First-principles data

r²SCAN predicts that tetragonal YScAl₆ (P4/mmm, no. 123) has a logarithmic mean energy of the phonons that couple in r2SCAN of 26.4 meV and a product of λ and the phonons' mean square energy in r2SCAN of 198 meV².
r²SCAN predicts that monoclinic Tm₅Pb₃Ge (C2/m, no. 12) has a logarithmic mean energy of the phonons that couple in r2SCAN of 9.4 meV and a product of λ and the phonons' mean square energy of 39 meV².
r²SCAN predicts that TiPt5Cd2 (P4/mmm) has a logarithmic mean energy of the phonons that couple in r2SCAN of 10.6 meV and a product of λ and the phonons' mean square energy of 35 meV².
r²SCAN predicts that tetragonal Zr₄N₃ (I4/mmm, no. 139) has a logarithmic mean energy of the phonons that couple in r2SCAN of 23.1 meV, a London penetration depth without defects in r2SCAN of 61 nm, a coherence length without defects of 44 nm, a spread of the superconducting gap over the Fermi surface in r2SCAN of 43 % and a product of λ and the phonons' mean square energy in r2SCAN of 855 meV².